Simulation summary

At the r2SCAN shifted to the HSE06 gap level, AgAuF$_4$ (Fddd) shows a refractive index at long wavelengths of 1.82, an electronic permittivity of 3.32, a refractive index at 589 nm of 1.91, a birefringence at long wavelengths of 0.329, a birefringence at 589 nm of 0.407 and a Abbe number of 9.4.
At the r2SCAN+U shifted to the HSE06 gap level, (NH4)2NaFeF6 (Fm-3m) shows a refractive index at long wavelengths of 1.46, an electronic permittivity of 2.15, a refractive index at 589 nm of 1.48, a Abbe number of 60, an onset of direct absorption at 1 per μm of 6.40 eV and a theoretical onset above band gap of 1.16 eV.
At the r2SCAN+U shifted to the HSE06 gap level, KNa$_2$BaFeTi$_3$Si$_4$O$_{18}$ (P1) shows a refractive index at long wavelengths of 1.81, an electronic permittivity of 3.28, a refractive index at 589 nm of 1.85, a birefringence at long wavelengths of 0.079, a birefringence at 589 nm of 0.092 and a Abbe number of 30.
At the r2SCAN+U shifted to the HSE06 gap level, CsCoF3 (C2/m) shows a refractive index at long wavelengths of 1.56, an electronic permittivity of 2.44, a refractive index at 589 nm of 1.57, a birefringence at long wavelengths of 0.012, a birefringence at 589 nm of 0.014 and a Abbe number of 70.
According to r2SCAN shifted to the HSE06 gap, CsYBeF$_6$ (P2$_1$/m) has a refractive index at long wavelengths of 1.49, an electronic permittivity of 2.21, a refractive index at 589 nm of 1.49, a birefringence at long wavelengths of 0.012, a birefringence at 589 nm of 0.012 and a Abbe number of 100.
At the r2SCAN shifted to the HSE06 gap level, BaPm2PdO5 (P4/mbm) shows a refractive index at long wavelengths of 2.16, an electronic permittivity of 4.65, a refractive index at 589 nm of 2.21, a birefringence at long wavelengths of 0.061, a birefringence at 589 nm of 0.075 and a Abbe number of 28.
At the r2SCAN+U+rVV10 shifted to the HSE06 gap level, NiTeI$_2$ (P2$_1$/m) shows a refractive index at long wavelengths of 2.92, an electronic permittivity of 8.52, a refractive index at 589 nm of 3.39, a birefringence at long wavelengths of 0.649, a birefringence at 589 nm of 1.264 and an onset of direct absorption at 1 per μm of 0.88 eV.
According to r2SCAN+rVV10 shifted to the HSE06 gap, C15H10BrFO3S (P-1) has a refractive index at long wavelengths of 1.82, an electronic permittivity of 3.33, a refractive index at 589 nm of 1.88, a birefringence at long wavelengths of 0.287, a birefringence at 589 nm of 0.326 and a Abbe number of 20.
According to r2SCAN shifted to the HSE06 gap, SrCaAuP (F$\bar{4}$3m) has a refractive index at long wavelengths of 4.53, an electronic permittivity of 20.6, a refractive index at 589 nm of 3.01, an onset of direct absorption at 1 per μm of 1.01 eV, a theoretical onset above band gap of 0.22 eV and an onset of direct absorption at 10 per μm of 1.16 eV.
At the r2SCAN+rVV10 shifted to the HSE06 gap level, Sr$_2$Se$_3$ (C2/c) shows a refractive index at long wavelengths of 2.62, an electronic permittivity of 6.87, a refractive index at 589 nm of 3.07, a birefringence at long wavelengths of 0.996, a birefringence at 589 nm of 1.786 and an onset of direct absorption at 1 per μm of 2.59 eV.
According to r2SCAN+rVV10 shifted to the HSE06 gap, HgS2O6F2 (P-3) has a refractive index at long wavelengths of 1.60, an electronic permittivity of 2.56, a refractive index at 589 nm of 1.62, a birefringence at long wavelengths of 0.064, a birefringence at 589 nm of 0.067 and a Abbe number of 55.
According to r2SCAN+rVV10 shifted to the HSE06 gap, SrSc$_2$Te$_4$ (Pnma) has a refractive index at long wavelengths of 3.03, an electronic permittivity of 9.19, a refractive index at 589 nm of 3.85, a birefringence at long wavelengths of 0.096, a birefringence at 589 nm of 0.272 and an onset of direct absorption at 1 per μm of 1.61 eV.
According to r2SCAN shifted to the HSE06 gap, ZrPtSn (F-43m) has a refractive index at long wavelengths of 3.86, an electronic permittivity of 14.9, a refractive index at 589 nm of 4.95, an onset of direct absorption at 1 per μm of 2.16 eV, a theoretical onset above band gap of 0.85 eV and an onset of direct absorption at 10 per μm of 2.37 eV.
According to r2SCAN shifted to the HSE06 gap, ScVNi$_2$Sn$_2$ (Pmn2$_1$) has a refractive index at long wavelengths of 4.88, an electronic permittivity of 23.8, a refractive index at 589 nm of 3.89, a birefringence at long wavelengths of 0.034, a birefringence at 589 nm of 0.337 and an onset of direct absorption at 1 per μm of 0.98 eV.
According to r2SCAN shifted to the HSE06 gap, Sr(BF$_4$)$_2$ (C2/m) has a refractive index at long wavelengths of 1.39, an electronic permittivity of 1.93, a refractive index at 589 nm of 1.39, a birefringence at long wavelengths of 0.013, a birefringence at 589 nm of 0.013 and a Abbe number of 150.
At the r2SCAN+U shifted to the HSE06 gap level, LiMn3(HSeO3)6(SeO3)2 (R-3) shows a refractive index at long wavelengths of 1.83, an electronic permittivity of 3.37, a refractive index at 589 nm of 1.88, a birefringence at long wavelengths of 0.006, a birefringence at 589 nm of 0.004 and a Abbe number of 25.
In experiments on Nd2O3 (P-3m1), the refractive index is 2.1 (at 589 nm, cation coordination 7, mean if anisotropic). At the r2SCAN shifted to the HSE06 gap level, Nd2O3 (P-3m1) shows a refractive index at long wavelengths of 2.03, an electronic permittivity of 4.11, a refractive index at 589 nm of 2.07, a birefringence at long wavelengths of 0.031, a birefringence at 589 nm of 0.032 and a Abbe number of 40.
According to r2SCAN shifted to the HSE06 gap, Y$_3$SbO$_7$ (P$\bar{1}$) has a refractive index at long wavelengths of 1.92, an electronic permittivity of 3.68, a refractive index at 589 nm of 1.95, a birefringence at long wavelengths of 0.021, a birefringence at 589 nm of 0.022 and a Abbe number of 46.
At the r2SCAN shifted to the HSE06 gap level, FrPd$_2$O$_3$ (R$\bar{3}$m) shows a refractive index at long wavelengths of 2.31, an electronic permittivity of 5.36, a refractive index at 589 nm of 2.58, a birefringence at long wavelengths of 0.412, a birefringence at 589 nm of 0.599 and an onset of direct absorption at 1 per μm of 2.19 eV.
According to r2SCAN+rVV10 shifted to the HSE06 gap, Th3P4-type Th$_3$Sb$_4$ has a refractive index at long wavelengths of 5.02, an electronic permittivity of 25.2, a refractive index at 589 nm of 4.81, an onset of direct absorption at 1 per μm of 0.63 eV, a theoretical onset above band gap of 0.39 eV and an onset of direct absorption at 10 per μm of 0.95 eV.
According to r2SCAN shifted to the HSE06 gap, Tl$_3$PaF$_7$ (Cm) has a refractive index at long wavelengths of 1.74, an electronic permittivity of 3.03, a refractive index at 589 nm of 1.82, a birefringence at long wavelengths of 0.058, a birefringence at 589 nm of 0.118 and an onset of direct absorption at 1 per μm of 2.05 eV.
At the r2SCAN+rVV10 shifted to the HSE06 gap level, CsAuP (Cmce) shows a refractive index at long wavelengths of 2.63, an electronic permittivity of 6.93, a refractive index at 589 nm of 3.20, a birefringence at long wavelengths of 0.428, a birefringence at 589 nm of 1.002 and an onset of direct absorption at 1 per μm of 1.99 eV.
At the r2SCAN shifted to the HSE06 gap level, Rb$_3$AcTa$_2$O$_8$ (P$\bar{3}$m1) shows a refractive index at long wavelengths of 1.73, an electronic permittivity of 2.99, a refractive index at 589 nm of 1.75, a birefringence at long wavelengths of 0.051, a birefringence at 589 nm of 0.054 and a Abbe number of 45.
According to r2SCAN+rVV10 shifted to the HSE06 gap, Tc$_2$O$_7$ (Pbca) has a refractive index at long wavelengths of 2.21, an electronic permittivity of 4.87, a refractive index at 589 nm of 2.31, a birefringence at long wavelengths of 0.105, a birefringence at 589 nm of 0.120 and a Abbe number of 16.